DFT results

| Crystal | Symmetry | Case | Method | Result |
|---|---|---|---|---|
| α-quartz SiO2 | P3_221 | C_O-C_O pair, charge -1, spin 1/2, about C1 symmetry, nucleus: Si with 3 O at 1.62 to 1.64 Å and 1 C at 1.80 Å, 1.8 Å from the atom with the most spin | DD-PBE0 on HSE06 geometries | spin density integrated over the atom's Voronoi cell 0.025 electrons |
| monoclinic HfO2 | P2_1/c | Ta_Hf, charge 0, spin 1/2, about C1 symmetry, nucleus: Hf with 7 O at 2.04 to 2.26 Å, 3.29 Å from the atom with the most spin | HSE | spin density integrated over the atom's Voronoi cell 0.001 electrons |
| zincblende Si0.5Ge0.5 | - | V_Ge-F_i pair, an ordered alloy, charge -2, spin 1/2, about Cs symmetry, nucleus: Si with 4 Ge at 2.39 to 2.41 Å, 2.39 Å from the atom with the most spin, mean of 2 alike | HSE | spin density integrated over the atom's Voronoi cell 0.030 electrons; site-projected net spin of s character (PAW sphere) 0.001 electrons; p-projected spin magnetization within the atom's PAW sphere 0.005 electrons; d-orbital spin population in the atom's PAW sphere 0.002 electrons |
| diamond cubic Si | Fd-3m | Ni on Si's site, charge -2, spin 1, about C3v symmetry, nucleus: Si with 4 Si at 2.33 to 2.36 Å, 3.75 Å from the atom with the most spin, mean of 3 alike | DD-PBE0 on HSE06 geometries | spin density integrated over the atom's Voronoi cell 0.021 electrons |